DFT results

| Crystal | Case | Functional | Remark | ΔE of dissociation at 0 K [eV] |
|---|---|---|---|---|
| the gas-phase dissociation GeBrI⁺ → GeBr⁺ + I | - | ωB97M-V//ωB97X-D3(BJ) | not checked against measurements | 0.61 |
| ZrOBr⁻(g) → ZrO⁻(g) + Br(g) | - | ωB97M-V//ωB97X-D3(BJ) | not checked against measurements; spin-contaminated | 4.55 |
| gas-phase dissociation Nb(NtBu)H⁺ → NbH⁺ + NtBu | - | ωB97M-V//ωB97X-D3(BJ) | not checked against measurements; unsure, as CCSD(T) disagrees | 5.68 |
| the gas-phase dissociation IrHF3⁺ → IrF3⁺ + H | - | ωB97M-V//ωB97X-D3(BJ) | not checked against measurements; includes a large, rough spin-orbit shift; a ground state's spin is unsure | 3.04 |
| ReO3⁻(g) → ReO2⁻(g) + O(g) | - | ωB97M-V//ωB97X-D3(BJ) | not checked against measurements | 7.38 |
| GeOBr2⁻(g) → GeOBr⁻(g) + Br(g) | - | ωB97M-V//ωB97X-D3(BJ) | not checked against measurements | 1.71 |
| gas-phase dissociation AsMe2(iPr)⁺ → AsMe2⁺ + iPr | - | ωB97M-V//ωB97X-D3(BJ) | not checked against measurements | 2.52 |
| gas-phase dissociation GaMe2(OH2)⁺ → GaMe(OH2) + CH3⁺ | - | ωB97M-V//ωB97X-D3(BJ) | not checked against measurements | 6.17 |
| the gas-phase dissociation MgH(NHMe)⁻ → MgH + NHMe⁻ | - | ωB97M-V//ωB97X-D3(BJ) | not checked against measurements | 2.93 |
| BCl3(PH3)⁻(g) → BCl2(PH3)⁻(g) + Cl(g) | - | ωB97M-V//ωB97X-D3(BJ) | not checked against measurements | 4.09 |
| the gas-phase dissociation Si(allyl)F3⁺ → Si(allyl)F2 + F⁺ | - | ωB97M-V//ωB97X-D3(BJ) | not checked against measurements | 14.69 |
| the gas-phase dissociation GeCl2Br⁻ → GeClBr⁻ + Cl | - | ωB97M-V//ωB97X-D3(BJ) | not checked against measurements | 4.30 |
| gas-phase dissociation C2HF5⁻ (much stretched) → CF3CHF⁻ + F | parent molecule: pentafluoroethane | ωB97M-V//ωB97X-D3(BJ) | not checked against measurements; the ion is at best metastable | 2.70 |
| the gas-phase dissociation ZrCl3(OSiMe3)⁺ → ZrCl2(OSiMe3)⁺ (rearranged) + Cl | - | ωB97M-V//ωB97X-D3(BJ) | not checked against measurements | 2.08 |
| gas-phase dissociation Ta(OEt)3⁻ → Ta(OEt)2⁻ + OEt | - | ωB97M-V//ωB97X-D3(BJ) | not checked against measurements; a ground state's spin is unsure; a structure keeps a stray imaginary mode; the ion is at best metastable | 4.00 |
| gas-phase dissociation MoO2(NMe2)2⁺ → MoO(NMe2)2⁺ + O | - | ωB97M-V//ωB97X-D3(BJ) | not checked against measurements | 4.86 |
| gas-phase dissociation PCl2(NHMe)⁻ (in loosely held pieces) → PCl(NHMe)⁻ + Cl | - | ωB97M-V//ωB97X-D3(BJ) | not checked against measurements | 3.30 |
| the gas-phase dissociation ReO2(OMe)⁺ → ReO(OMe)⁺ + O | - | ωB97M-V//ωB97X-D3(BJ) | not checked against measurements | 5.80 |
| dissociation of gaseous Ge(SH)2⁻ into Ge(SH)⁻ and SH | - | ωB97M-V//ωB97X-D3(BJ) | not checked against measurements | 3.22 |
| the gas-phase dissociation InCl3(py)⁺ → InCl3 + pyridine⁺ | py: pyridine | ωB97M-V//ωB97X-D3(BJ) | not checked against measurements | 0.83 |
| the gas-phase dissociation Ni(CO)3(SMe2)⁺ → Ni(CO)2(SMe2)⁺ + CO | - | ωB97M-V//ωB97X-D3(BJ) | not checked against measurements; far from the other functionals; the double hybrid and the other functionals disagree | 0.69 |
| HfF4(C2H4)⁻(g) → HfF3(C2H4)⁻(g) + F(g) | - | ωB97M-V//ωB97X-D3(BJ) | not checked against measurements | 5.39 |
| GeCl2I⁻(g) → GeCl2⁻(g) + I(g) | - | ωB97M-V//ωB97X-D3(BJ) | not checked against measurements | 3.08 |
| dissociation of Co(CO)(NO)(PF3)⁺ into Co(NO)(PF3) and CO⁺ in the gas phase | - | ωB97M-V//ωB97X-D3(BJ) | not checked against measurements; spin-contaminated | 8.23 |